ordered Ba₀.₅Ca₀.₅ZrO₃ [I4̄2m], in the SrCaZr₂O₆ lattice by LDA → orientationally averaged effective hole mass (harmonic average) 1.196 m₀
Ga₂Al₅P₂As₅ [R3m], uniaxially strained by -4.5% along [11̄00], zero transverse strain by PBE → orientationally averaged effective hole mass (harmonic average) 0.226 m₀, strain energy E_s 20.50 meV atom⁻¹, uniaxial stress (+ tensile, − compressive) -6.507 GPa
ordered Zr₀.₅Hf₀.₅O₂ [P4/mmm], in the ZrTiO₄ lattice by r2SCAN → orientationally averaged effective hole mass (harmonic average) 0.692 m₀
ordered Ba₀.₅Ca₀.₅HfO₃ [P4/mmm] by vdW-DF-cx → orientationally averaged effective hole mass (harmonic average) 1.221 m₀
Sn₂ZnS₃ [P3m1] by PBE → orientationally averaged effective hole mass (harmonic average) 0.503 m₀
monoclinic AlNbO₄, uniaxially strained by +1% along [100], zero transverse strain by RPBE (remark: doubtful) → orientationally averaged effective hole mass (harmonic average) 3.211 m₀
ordered Ba₀.₅Sr₀.₅HfO₃ [P4/mmm], +2.4% shear, axes [110] and [001] by rev-vdW-DF2 → orientationally averaged effective hole mass (harmonic average) 1.159 m₀
WMoSe4, sheet, +1% biaxial strain in its plane by PBE → orientationally averaged effective hole mass (harmonic average) 0.518 m₀
6H-SiC [P6₃mc], under biaxial strain of +1% in the (0001) plane by PBEsol+D3(BJ) → orientationally averaged effective hole mass (harmonic average) 0.608 m₀; vs experiment: SiC (6H, P63mc): hole mass = 1 m_e (p-type, Hall measurements)
PbSrTi2O6 [Fm-3m] by PBEsol (remark: doubtful) → orientationally averaged effective hole mass (harmonic average) 1.370 m₀
ordered Cd₀.₇₅Mg₀.₂₅S₀.₅Se₀.₅ [Cmm2] by PBEsol → orientationally averaged effective hole mass (harmonic average) 0.334 m₀, Voigt–Reuss–Hill shear modulus 16.15 GPa, Hill-averaged Young's modulus 44.18 GPa, ν_H 0.367, aggregate compressional wave velocity V_P 4.060 km s⁻¹
ordered W₀.₅Mo₀.₅Se₁.₂₅Te₀.₇₅ [P3m1], -3% strain applied along the [112̄0] axis by rev-vdW-DF2 (remark: doubtful: the gap is so narrow that the bands may be inverted) → orientationally averaged effective hole mass (harmonic average) 1.965 m₀
MgTiO₃ [Cm] by r2SCAN+rVV10 → orientationally averaged effective hole mass (harmonic average) 1.644 m₀
ScBi2GaO6 [R-3], -1% biaxial strain in the (0001) plane by PBEsol (remark: doubtful) → orientationally averaged effective hole mass (harmonic average) 1.611 m₀
ScGaInAlO₆ [Cm], +1.6% strain applied along the [010] axis by TASK (remark: doubtful) → orientationally averaged effective hole mass (harmonic average) 2.217 m₀
GeSi₂N₄ [P2₁/m], under biaxial strain of -1% in the (001) plane by vdW-DF → orientationally averaged effective hole mass (harmonic average) 1.171 m₀
zinc-blende Si₀.₅Sn₀.₅, -1% strain applied along the [111] axis by rSCAN → orientationally averaged effective hole mass (harmonic average) 0.110 m₀, strain energy E_s 1.051 meV atom⁻¹, uniaxial stress (+ tensile, − compressive) -1.232 GPa
AgAlSSe [Cc] by PBE → orientationally averaged effective hole mass (harmonic average) 0.504 m₀
monoclinic GaAlO₃, +6.75% shear, axes [001] and [010] by PBEsol (remark: doubtful) → orientationally averaged effective hole mass (harmonic average) 3.897 m₀
ordered Cd₀.₂₅Mg₀.₇₅O [Cm] by PW91 (remark: doubtful) → orientationally averaged effective hole mass (harmonic average) 2.342 m₀
Al₂CS [R3m], under biaxial strain of -2.4% in the (0001) plane by r2SCAN+D3(BJ) (remark: doubtful) → orientationally averaged effective hole mass (harmonic average) 0.521 m₀
Ga₄PNSb₂ [I4̄] by LDA (remark: doubtful) → orientationally averaged effective hole mass (harmonic average) 0.959 m₀
AlB3N3P [Imm2] by rev-vdW-DF2 → orientationally averaged effective hole mass (harmonic average) 0.555 m₀
BAlN2 [P-4m2], -0.5% biaxial strain in the (001) plane by r2SCAN (remark: doubtful) → orientationally averaged effective hole mass (harmonic average) 0.713 m₀
2H-WTe₂ by optB86b-vdW (remark: doubtful) → orientationally averaged effective hole mass (harmonic average) 0.488 m₀
ordered W₀.₂₅Mo₀.₇₅Te₂ [Pmm2], -1% strain applied along the [100] axis by rev-vdW-DF2 (remark: doubtful) → orientationally averaged effective hole mass (harmonic average) 0.659 m₀
ordered Mg₀.₅Zn₀.₅Al₂O₄ [F4̄3m] by r2SCAN → orientationally averaged effective hole mass (harmonic average) 1.121 m₀
Mg2Cd3STe4 [Cm], -1.6% uniaxial strain along [010] by LDA (remark: doubtful) → orientationally averaged effective hole mass (harmonic average) 0.528 m₀
Re₂Se₄Cl₅ [P1] by TASK (remark: doubtful) → orientationally averaged effective hole mass (harmonic average) 4.414 m₀
ordered Ga₀.₅Al₀.₅P [Cm], +2.4% strain applied along the [010] axis by PBEsol+D3(BJ) → orientationally averaged effective hole mass (harmonic average) 0.344 m₀
KSrHfBiO₆ [P4₂/mmc] by LAK → orientationally averaged effective hole mass (harmonic average) 1.482 m₀
CdS [P3m1] by PBEsol → orientationally averaged effective hole mass (harmonic average) 0.306 m₀; vs experiment: CdS (P63mc): hole mass = 0.8 m_e (300 K)